First-principles data

| formula | space group | system | method | lowest zone-centre optic mode frequency (negative when imaginary) [cm^-1] | average high-frequency dielectric constant | directionally averaged long-wavelength refractive index | experiment |
|---|---|---|---|---|---|---|---|
| ZnSiN2 | I-42d | +1% biaxial strain in the (110) plane | DFT-PBEsol | 175.4 | 5.298 | 2.302 | ZnSiN2 (Pna21): refractive index = 2.179 (film, at 676.4 nm, in the basal plane, TE min guided mode, assumed to be n_x) |